Computed values

We ran PBE+D3 on Sn (P4_32_12, tetragonal) and found that its energy difference ΔE relative to the diamond-type (A4) structure is 53.69 meV/atom.
When C (R-3, rhombohedral) is calculated with GFN1-xTB (tight binding), the energy difference ΔE relative to the diamond-type (A4) structure is 829.7 meV/atom.
When R8 Si is calculated with WC (remark: doubtful: it includes the strain energy of another functional's geometry), the energy difference ΔE relative to the diamond-type (A4) structure is 121.9 meV/atom.